First-principles data

* NaHS (#87): PBEsol static εr 10
* Ni4SiAs3 (#187): PBEsol density of states within about 0.2 eV of the Fermi energy 0.482 states/eV per atom, arithmetic mean of the Voigt and Reuss shear moduli 57.30 GPa, Young's modulus (Voigt–Reuss–Hill average) 153.8 GPa, elastic stiffness coefficient c11 220.0 GPa, elastic stiffness coefficient c12 145.7 GPa, elastic stiffness coefficient c13 120.0 GPa
* Mg2ScZrAu2Ag2 (P-4m2): r2SCAN mean atomic volume 19 A^3/atom
* Au3NbTe4 (#215): PBEsol+DMFT largest persistent d-electron local moment in the paramagnet 0.047 Bohr magnetons, maximum short-time (τ = 0) d-shell moment 1.743 Bohr magnetons